Compound & System & Method & Remark & Activation free energy at 25 °C (largest rise from the reactants or any earlier minimum) [kJ mol⁻¹] & Decadic logarithm of the Eyring–Polanyi rate per bond in s⁻¹ at 25 °C with etchant at 1 mol dm⁻³ & log10 of the bimolecular Eyring rate constant per bond (L mol⁻¹ s⁻¹, 25 °C, dilute limit) \\
\hline
aqueous oxidation of the Si-H bond of Si(CH3)3-H (a cluster model of hydrogen-rich SiC or SiCO) by H2O2 & oxidation by a one-step mechanism, 1 mol dm⁻³ etchant, 3 explicit water molecules added & ωB97M-V/SMD//B3LYP-D4 & this method missed its lab check; B3LYP-D4 and ωB97M-V disagree, so the saddle may be misplaced; probably too high, as this functional overestimates saddles with a long O-O bond & 165.0 & -16.1 & -16.1 \\